First-principles data

Pnma InSbS3(001) with an Im-3m niobium(110) overlayer by r2SCAN+rVV10 with HSE06 band edges (remark: this method failed a lab check: a barrier's change between two metals on one substrate) -> electron barrier 0.13 eV, hole barrier 2.02 eV
Immm cesium peroxide (011) with a P-421c Pd4Se(100) overlayer by r2SCAN+rVV10 with HSE06 band edges (remark: this method failed a lab check: a barrier's change between two metals on one substrate) -> electron barrier 2.45 eV, hole barrier 0.78 eV
gallium nitride (10-10) with a Zr2Ga overlayer by r2SCAN with HSE06 band edges (remark: this method failed its lab check) -> electron barrier 0.93 eV, hole barrier 2.22 eV
F-43m cadmium sulfide (110) with a P4132 Ta3Al2C(110) overlayer by r2SCAN+rVV10 with HSE06 band edges (remark: this method failed a lab check: a barrier's change between two metals on one substrate) -> electron barrier -0.11 eV, hole barrier 2.22 eV
AlGaN2(0001) with a thallium overlayer by r2SCAN with HSE06 band edges (remark: this method failed its lab check) -> electron barrier 1.34 eV, hole barrier 2.84 eV
silicon(001) with a gadolinium monosilicide overlayer, with Ge segregated at the interface by r2SCAN with HSE06 band edges (remark: this method failed its lab check; 4f levels left out) -> electron barrier 0.32 eV, hole barrier 0.79 eV
Ru(0001) on CaMoO4(001) (scheelite structure) by r2SCAN+rVV10 with HSE06 band edges -> electron barrier 0.90 eV
rutile-type silica(110)–gold(001) interface by r2SCAN+rVV10 with HSE06 band edges -> electron barrier 3.95 eV; vs expt.: Au on SiO2 (amorphous): Schottky barrier for electrons 4.1 eV (film, relative to Al barrier set at 3.2 eV, MOS flat-band voltage)
4H-SiC(0001) with a LaPd5 overlayer by r2SCAN with HSE06 band edges (remark: this method failed its lab check) -> electron barrier 1.48 eV, hole barrier 1.65 eV
Fm-3m Co(110) on R-3m RbSmO2(10-14) by r2SCAN+rVV10 with HSE06 band edges (remark: this method failed a lab check: a barrier's change between two metals on one substrate; 4f levels left out) -> electron barrier 1.36 eV, hole barrier 3.53 eV
silicon(001) with a tantalum disilicide overlayer, with O segregated at the interface by r2SCAN with HSE06 band edges (remark: this method failed its lab check) -> electron barrier 0.58 eV, hole barrier 0.54 eV
amorphous BeN0.26O0.61 on a single-layer tungsten diselenide substrate by r2SCAN with hybrid band edges (remark: a learned potential made the glass; this method failed its lab check) -> electron barrier 3.007 eV, hole barrier 1.815 eV
P4/mmm BaNb4O6(001) on Fm-3m KBr(100) by r2SCAN+rVV10 with HSE06 band edges (remark: this method failed a lab check: a barrier's change between two metals on one substrate) -> electron barrier 1.86 eV, hole barrier 3.65 eV
PtSi on InAs(110) by r2SCAN with HSE06 band edges (remark: this method failed a lab check: a barrier's change between two contacts on one III–V crystal; this method failed a lab check: a barrier's change between two nitrides or other such compounds on Si or Ge) -> electron barrier -0.59 eV, hole barrier 0.83 eV
boron phosphide (001) with a Cr3Ga overlayer by r2SCAN with HSE06 band edges (remark: this method failed its lab check) -> electron barrier 0.93 eV, hole barrier 1.02 eV
Nb5Si3 on Si(001), with segregated B by r2SCAN with HSE06 band edges (remark: this method failed its lab check) -> electron barrier 0.40 eV, hole barrier 0.72 eV
boron arsenide (110) with an yttrium overlayer by r2SCAN with HSE06 band edges (remark: this method failed a lab check: a barrier's change between two contacts on one III–V crystal; this method failed a lab check: a barrier's change between two nitrides or other such compounds on Si or Ge) -> electron barrier 1.52 eV, hole barrier 0.24 eV
amorphous Si0.4Hf0.6O2 on an indium phosphide substrate by r2SCAN with hybrid band edges (remark: a learned potential made the glass; this method failed its lab check) -> electron barrier 3.292 eV, hole barrier 2.752 eV
zinc oxide (0001) with a hafnium carbide overlayer by r2SCAN with HSE06 band edges (remark: this method failed its lab check) -> electron barrier -0.45 eV, hole barrier 2.95 eV
4H-SiC(0001) with a TiCo3 overlayer by r2SCAN with HSE06 band edges (remark: this method failed its lab check) -> electron barrier 1.27 eV, hole barrier 1.87 eV
single-layer tungsten diselenide/niobium disulfide by r2SCAN+rVV10 with HSE06 band edges (remark: this method failed a lab check: a barrier's change between two contacts, against spectra) -> electron barrier 1.906 eV, hole barrier -0.157 eV
P-6m2 MoP(10-11) on P-1 Fe3Al2Si3(001) by r2SCAN+rVV10 with HSE06 band edges (remark: this method failed a lab check: a barrier's change between two metals on one substrate) -> electron barrier 0.78 eV, hole barrier 0.23 eV
Sr-terminated strontium zirconate (101)–copper(001) interface by r2SCAN+rVV10 with HSE06 band edges -> electron barrier 1.80 eV
I4/mcm rubidium azide (001) with a P63/mmc Ti2AlC(0001) overlayer by r2SCAN+rVV10 with HSE06 band edges (remark: this method failed a lab check: a barrier's change between two metals on one substrate) -> electron barrier 2.73 eV, hole barrier 2.83 eV